{"formula": "Ag3Pt", "sg": "Pm-3m, no. 221", "xc": "SevenNet-0 (machine-learned potential)", "remark": "without LO-TO splitting", "highest-frequency Γ mode without LO–TO splitting [1/cm]": 168}